zinc-blende aluminum antimonide, (110) facet, 8.8 Å film by HSE06@PBE -> theoretical bandgap 1.42 eV; vs expt.: bulk AlSb (sphalerite, F-43m): band gap = 1.58 eV (300 K, indirect)
niobium disilicide, thin film exposing the (0001) face, about 13 Å thick, with Ta for the outermost Nb by SCAN -> work function 4.30 eV
CuZnSe2 [R3m], In substituting for Cu, 1 in 7 by DFT (PBE) -> density of states N(E) averaged over approximately EF ± 0.4 eV 0.432 states/eV per atom
trigonal Al2InGa3Sb6 [P31m], (10-10) facet, 19.7 Å film by hybrid DFT (HSE06) -> theoretical bandgap 1.21 eV
ScCu2InO4 [P-3m1], (11-20) surface, 6.4 Å film by DFT-LDA -> surface energy per unit area 1.11 J/m^2
gold, thin film exposing the (111) face, about 12 Å thick, with Fe for the outermost Au by DFT (PBEsol) -> work function 4.47 eV
hexagonal ScCd3 [P63/mmc] by DFT (PBEsol) -> ΔEf -0.26 eV/atom
Mo4SSe7 [Cm], sheet, 2 layers by DFT-LDA -> theoretical minimum direct energy gap 1.291 eV
monoclinic ordered Ta0.25Nb0.75P [Pm], neutral Nb-site vacancy (VNb) (site 2 of 3), 32-atom cell by DFT (PBE) -> density of states N(E) averaged over approximately EF ± 0.4 eV 0.582 states/eV per atom
monoclinic ordered In0.2Ga0.8As [Cm], C incorporated on the As sublattice (CAs) (site 2 of 5), 1 in 15 by optB88-vdW (remark: doubtful: it includes the strain energy of another functional's geometry) -> ΔE_sub 2.17 eV
hexagonal TaNb4VN6 [P-6] by SCAN -> volume per atom 11.0 Å3/atom
wurtzite silicon carbide, (10-10) facet, 13.3 Å film, hydrogen-capped by DFT (PBE) -> electron affinity (EA) 2.35 eV